RuZrSb (No. 216); vdW-DF2; average DOS within approximately ±0.4 eV of the Fermi level 1.175 states/eV per atom; maximum phonon frequency at Γ (simulation cell) 181.8 cm^-1
ordered LiAl0.5Ga0.5I4 (No. 5); r²SCAN; cell parameter a 9.283 Å; unit-cell edge length b 11.50 Å; length of lattice vector c 9.284 Å; ρ 3.773 g/cc; mean NN distance 2.601 Å; ∠(a, c) of the conventional cell 90.00 deg
ordered Cs0.2K0.2Rb0.6F (No. 8); PET-MAD-S 1.6+D3(BJ) (machine-learned potential); modulus of rigidity (Hill average) 13.25 GPa; modulus of elasticity (Hill average) 34.87 GPa; maximum phonon frequency at Γ (simulation cell) 247.9 cm^-1; energy of mixing ΔE_mix (reference states: CsRb4F5 and CsK4F5, both in space group C2/m) 2.002 meV/atom; isotropic Poisson ratio (VRH) 0.316; isotropic aggregate VP 3.538 km s⁻¹
PtCo3Si8 (No. 221); HSE06; mean atomic volume 13.2 Å³ per atom